At the HSE06 level, hexagonal FrCoF3 [P63/mmc, hexagonal] shows a theoretical widest gap in the density of states around EF of 3.766 eV, a theoretical HOMO-LUMO gap of 3.766 eV and a largest atomic spin magnetic moment of 2.716 μB. At the DD-r2SCANH level, rhombohedral Tl2InBiBr6 [R3, rhombohedral] shows a theoretical widest gap in the density of states around EF of 2.384 eV and a theoretical HOMO-LUMO gap of 2.384 eV.